First-principles data

bare Ru(0001), reaction [CH3S]* + HfCp(NMe2)3 → NMe2* + [CH3S]Hf(C5H5)(NMe2)2 (HfCp(NMe2)3 = (cyclopentadienyl)tris(dimethylamido)hafnium) at a full inhibitor layer of methanethiol (bound by MeSH → CH3S* + ½ H2; 6.3 per nm²), less one molecule per cell,, 1.57 nm² cell
functional: r2SCAN+rVV10
remark: an unconfirmed saddle
reacting Hf–S bond distance at the saddle point: 2.80 Å
reacting Hf–N bond distance at the saddle point: 3.03 Å
reacting N–Ru bond distance at the saddle point: 2.11 Å